Calculated properties

RPBE run on P diffusion along the Σ9 (221)[1-10] symmetric tilt grain boundary in fcc Cu (remark: the same calculation in r2SCAN missed its lab check) finished: energy of P in the substitutional position above its ground-state configuration there = 0.00 eV, energy of substitutional P paired with an Cu-site vacancy, relative to the lowest-energy P state there = 0.31 eV, excess energy of interstitial or interstitialcy P over the most favorable P state there = 0.24 eV